First-principles data

According to LAK with a full core hole on r²SCAN geometries, an O atom (neighbours Ga at 1.80 Å (which has 4 O), Zn at 1.94 Å (4 O), Zn at 1.95 Å (4 O)) in amorphous InGaZnO4 (cooled at 3 K/ps) (defect-free, quenched sample 1, 1 eV broadening, energy scale calibrated to ZnO's measured peak) (remark: such values missed their lab check; a learned potential made the glass) has an O K-edge onset energy (σ = 0.25 Mb) of 532.22 eV, a normalized first moment of the O K-edge XAS spectrum over 528–548 eV of 538.66 eV, an O K-edge NEXAFS peak position (1st of 3) of 534.3 eV, a position of the 2nd of 3 oxygen K-edge absorption peaks of 536.4 eV and an energy position of peak 3 of 3 in the O K-edge absorption spectrum of 544.9 eV.
At the ωB97M-V//ωB97X-D3(BJ) level, the dissociation of gas-phase CuCl(C₂H₄)⁺ into Cu(C₂H₄)⁺ and Cl (remark: not checked against measurements; unsure, as CCSD(T) disagrees; the double hybrid and the other functionals disagree) shows a dissociation energy (T = 0 K) of 1.51 eV.
At the ωB97X-D3(BJ) level, gaseous BMe(OMe)2 (name: dimethoxy(methyl)borane) shows a boron–carbon distance (centre to ligand) of 1.578 Å, a boron–oxygen distance (centre to ligand) of 1.365 Å, a smallest carbon–boron–oxygen angle of 119 deg, a widest angle at boron between B–C and B–O bonds of 124 deg and an angle O-B-O of 117 deg.
According to transition-state theory on rev-vdW-DF2//r²SCAN+rVV10, bis(ethylbenzene)molybdenum adsorbed on a full inhibitor layer of bis(dimethylamino)dimethylsilane (bound by SiMe2(NMe2)2 + H* → SiC4H12N* + C2H7N; 1.8 per nm²), less one molecule per cell, on a-Al₂O₃ with an OH site density of 7.2 sites/nm² (1.11 nm² supercell) (remark: not checked against measurements; crowded by its periodic images; one patch of a glass that a learned potential made; the slab has a lower form; with estimated vibrations) has an Arrhenius activation energy of molecular desorption at 250 °C of 1.04 eV, a common logarithm of k_des in s⁻¹ for the molecularly adsorbed species leaving intact at 150 °C of 6.0, a common logarithm of k_des in s⁻¹ for the molecularly adsorbed species leaving intact at 250 °C of 8.4 and a common logarithm of k_des in s⁻¹ for the molecularly adsorbed species leaving intact at 350 °C of 10.0.
At the ωB97M-V//r²SCAN+rVV10 level, the reaction N-H* + N-GaMe2* → (N)2GaMe* + CH4 (later ligand exchange; following N-H* + GaMe3 → N-GaMe2* + CH4; the grafted Ga is bonded to one N and one NH2 of the surface) on GaN(101̄0) surface with every top-layer Ga capped by one NH₂ and every top-layer N capped by one H (0.99 nm² surface cell) (remark: r2SCAN+rVV10 missed its lab check on barriers; a lower path may exist; other bonds change too) shows a reverse reaction barrier relative to the adsorbed product state of 1.35 eV.
At the transition-state theory on RPBE with r²SCAN+rVV10's prefactor level, one adsorbed Pt atom on an Mo(110) substrate (remark: the same calculation in r2SCAN+rVV10 missed its lab check on barriers) shows a hopping rate per path in the easiest direction at 25 °C of 3500 s⁻¹, a hopping rate per path in the easiest direction at 100 °C of 180000 s⁻¹, a hopping rate per path in the easiest direction at 250 °C of 1.5e+07 s⁻¹ and a hopping rate per path in the easiest direction at 400 °C of 1.8e+08 s⁻¹.
At the HSE06 hybrid DFT level, scandium-doped wurtzite AlN (50% of cation sites) with dopants filling consecutive basal planes in turn (relaxed lattice, Al₂₄Sc₂₄N₄₈ simulation cell) shows a static dielectric tensor component ε11 = ε22 at constant strain (3 ∥ c) of 10.18 and a static k value along c at fixed strain of 11.52.
At the ωB97M-V//r²SCAN+rVV10 level, the etch step (*Si)2(*SiF)GeF + HF(g) → (*Si)2GeF2 + *SiHF (HF breaking the Ge-Si dimer bond) on (100)-(2×1) Si₀.₅Ge₀.₅ with one F on each dimer atom (site with one Ge atom initially bonded to one F (1.74 Å) and three Si (2.40, 2.41, 2.46 Å), 1.22 nm² surface cell) (remark: not checked against measurements; one random arrangement of the alloy) shows an adsorption energy E_ads prior to reaction, with negative values for exothermic adsorption of -0.43 eV and a reaction energy from the separated reactants to the product of -0.89 eV.
According to r²SCAN+rVV10, the reaction Si-O + HF → Si-F + H-O of one molecule with one Si-O bond in amorphous SiOC (9 at.% C, no H, modeled as Si₄₂C₁₀O₆₄) (for one 1.7 Å Si–O bond selected for low transition-state energy, attacked Si coordinated by 3 O and 1 C, leaving O by 2 Si, Si–O–Si angle 125°) (remark: barely checked against measurements; the glass is a bond-switching model; probably about 0.2 eV too low, to judge by coupled cluster on molecules) has a relative TS energy ΔETS (w.r.t. the gas-phase reactant and guest-free glass) of -0.04 eV and a barrier to reaction from the molecule's energetically most favourable state beside the bond of 0.38 eV.
At the optB88-vdW//rev-vdW-DF2 level, adsorbed CH₃CH(CH₃)CH₂C(CH₃)CH₃ on Ru(0001) (remark: the same calculation in rev-vdW-DF2 missed its lab check) shows an E_f (vs. CH₄(g), H₂(g)) of 3.63 eV.
At the ωB97M-V//r²SCAN+rVV10 level, the reaction BCl3(g) + H* → BCl2* + HCl(g) (exchange with a surface group; the two bonds swap partners) at a surface Si atom that is rebonded to a step on H-covered Si(001)-2×1 with rebonded SB steps (4.73 nm² cell) (remark: not checked against measurements) shows a forward reaction barrier from the adsorbed state of 1.72 eV, a TS energy vs. separated reactants of 1.35 eV, a reverse reaction barrier relative to the adsorbed product state of 0.98 eV and a maximum uphill energy along the full pathway through desorption, from any state to any later one of 1.72 eV.
According to optB88-vdW//rev-vdW-DF2, splitting of chemisorbed SiFI into adsorbed SiF and an iodine adatom on Si-terminated TaSi₂(101̄2) (remark: the same calculation in rev-vdW-DF2 missed its lab check) has an Ea from the adsorbed reactant of 0.11 eV.
According to ωB97X-D3(BJ), gaseous CuH(vtms)⁻ (doublet, anion of: hydrido(vinyltrimethylsilane)copper) has a Cu Hirshfeld charge of 0.07 e, a charge from Hirshfeld population analysis on the lone H bound to the central Cu of -0.33 e, a Hirshfeld charge on the vinyltrimethylsilane ligand of -0.74 e, a Hirshfeld spin population on the Cu atom of 0.24, a Hirshfeld spin population of the monatomic H ligand on the central Cu of 0.01 and a Hirshfeld spin population on the vinyltrimethylsilane ligand of 0.76.
At the optB88-vdW//r²SCAN+rVV10 level, the reaction O-H* + MoO2Cl2 → O-MoO2Cl* + HCl at a full inhibitor layer of bis(dimethylamino)dimethylsilane (bound by SiMe2(NMe2)2 + H* → SiC4H12N* + C2H7N; 2.0 per nm²) on β-Si3N4(0001) with 6.0 OH and 6.0 NH per nm² (1.50 nm² cell) (remark: not checked against measurements; an unconfirmed saddle; the slab has a lower form) shows an apparent activation energy relative to the separated reactants of 1.05 eV and a transition-state energy relative to the adsorbed state of 1.71 eV.
At the transition-state theory on ωB97M-V//r²SCAN+rVV10 level, the reaction (O)2Zr(C5H5)(NMe2)* + H2O → (O)2Zr(C5H5)(OH)* + HNMe2 (co-reactant's ligand exchange; following O-H* + ZrCp(NMe2)3 → O-Zr(C5H5)(NMe2)2* + HNMe2 and then O-H* + O-Zr(C5H5)(NMe2)2* → (O)2Zr(C5H5)(NMe2)* + HNMe2; the grafted Zr is bonded to three O of the surface) on hydroxylated monoclinic ZrO₂(1̄11) with 4.5 bridging OH/nm² (1.33 nm² surface cell) (remark: r2SCAN+rVV10 missed its lab check on barriers) shows a log10(rate/s⁻¹) per free site from the gas at 1 Torr, 300 °C of 4.6, a log10(rate/s⁻¹) per free site from the gas at 1 Torr, 400 °C of 4.3, a common logarithm of the rate constant in s⁻¹ for the adsorbed reactant to cross the barrier at 100 °C of 2.5, a common logarithm of the rate constant in s⁻¹ for the adsorbed reactant to cross the barrier at 200 °C of 4.8, a common logarithm of the rate constant in s⁻¹ for the adsorbed reactant to cross the barrier at 300 °C of 6.3 and a common logarithm of the rate constant in s⁻¹ for the adsorbed reactant to cross the barrier at 400 °C of 7.4.
At the LAK on r²SCAN geometries level, a Ga atom (neighbours O at 1.85, 1.87 and 1.90 Å; nearest metal Zn at 2.98 Å; 1.88 Å from the defect) with the most spin in its sphere at an O vacancy (charge +1; the missing O was bonded to 3 Ga; nearest metals Ga at 1.9 Å, Ga at 2.3 Å, Zn at 2.8 Å, Ga at 3.0 Å and Zn at 3.4 Å) in a-GaZnO (Ga:Zn = 1:1) (remark: a learned potential made the glass; this form is never the stable one in HSE06) shows an integrated s spin density within the atom's PAW sphere of 0.146 electrons, a p-electron spin moment of the atom within its PAW sphere of 0.112 electrons and a local d spin magnetization in the PAW sphere of 0.001 electrons.
According to RPBE on r²SCAN geometries, substitutional Mo on the Ir site in amorphous Ir₄₅Ta₅₅ (site average) (remark: the same calculation in r2SCAN missed its lab check; a learned potential made the glass; some hops end in hardly any well; only 2 sites gave a value; sites were chosen for an easy hop of the host's atom) has an excess activation energy of vacancy-mediated hopping over Ir's own (hop barrier difference less vacancy binding) of -0.12 eV.
At the scalar-relativistic LDA level, an isolated pair of neutral Cl and Sb atoms (lowest electronic state found, relative to the separate atoms) (remark: not checked against measurements) shows an E_int at R = 1.2 Å of 64.06 eV, an E_int at R = 1.3 Å of 41.97 eV, an E_int at R = 1.4 Å of 26.50 eV, an E_int at R = 1.5 Å of 15.81 eV, an E_int at R = 1.6 Å of 8.540 eV and an E_int at R = 1.8 Å of 0.491 eV.
According to RPBE on rescaled r²SCAN geometries, an isolated 0.44 nm thick (101) slab of titanium trialuminide in I4/mmm, #139 (D022 structure, 5 atomic layers, both faces Al-terminated and cut 0.87 Å above the next Al layer) (remark: this method missed its lab check on elements' work functions) has a Φ of 3.91 eV.
At the transition-state theory on optB88-vdW//r²SCAN+rVV10 level, the reaction O-H* + Hf(OiPr)4 → O-Hf(OiPr)3* + iPrOH (Hf(OiPr)4 = tetraisopropoxohafnium) on amorphous MoO3 with 4.1 OH per nm² (a model of molybdenum's native oxide) (1.46 nm² cell, gas at 10 Pa) (remark: r2SCAN+rVV10 missed its lab check on sticking probabilities; an upper limit; includes a rearrangement of the surface; no saddle was found; one patch of a glass that a learned potential made; with estimated vibrations) shows a log10 of the net rate per site in s⁻¹ at 150 °C, ignoring competing reactions of 4.1, a log10 of the net rate per site in s⁻¹ at 250 °C, ignoring competing reactions of 4.1, a log10 of the net rate per site in s⁻¹ at 350 °C, ignoring competing reactions of 4.0 and a log10 of the net rate per site in s⁻¹ at 450 °C, ignoring competing reactions of 4.0.
At the rev-vdW-DF2 level, complex of C_S and an adjacent in-plane V_S in a free-standing 2H-phase MoS₂ monolayer (remark: a lower bound, as the guest's own compounds aren't counted; not checked against measurements) shows a ΔHf of the neutral defect, Mo-rich, C referenced to graphite of 3.93 eV and a ΔHf of the neutral defect, S-rich, C referenced to graphite of 6.61 eV.
At the r²SCAN on r²SCAN+rVV10 geometries level, a free-standing (001) film of 8 cation layers cut from polar orthorhombic (Pca21) Hf0.5Zr0.5O2 (polar axis c, Hf and Zr in alternate planes, with 2 × (O replaced by 2 F) on each face per 26 Å² cell, faces named by its polarization as cut) (remark: not checked against measurements; the film left that phase as it relaxed, and what it became depends on the search; rough, as the bare film leaves this phase) shows a reaction energy ΔEr of the pristine film with HF, releasing H₂O, per O replaced by 2 F (negative if favourable) of -2.715 eV.
According to rev-vdW-DF2, monolayer α-In₂Se₃ (tetrahedral side up) sliding over monolayer α-In₂Se₃ (tetrahedral side down) from the AbBcA BaCcB to the AbBcA CbAaC configuration (stacking order: bottom → top, anions: uppercase) (remark: not checked against measurements; a layer's own planes slip at some shifts, so it may keep its form only by symmetry) has a lattice constant set equal to that of the freestanding monolayer of 4.057 Å, a Δ(V_vac,top − V_vac,bottom) of -64.3 mV and a half the magnitude of the change in 2D out-of-plane polarization on switching of 0.285 pC/m.
According to r²SCAN on r²SCAN+rVV10 geometries, a surface O atom (bonded to Si, and to C of the adsorbate; 2.2 Å below the adsorbate-free surface's top heavy atom) beside reacted benzaldehyde (inserted into a surface Si-O bond) on SiO₂ (amorphous, 4.1 surface OH per nm²) (coverage = 0.69/nm2) (remark: one small patch, and a learned potential made the glass; the surface is metastable, as it has a lower form; other products may be lower) has a ground-state Bader charge of O of -1.39 e and a Q_Bader of O (final state, incl. core-hole charge) of -0.79 e.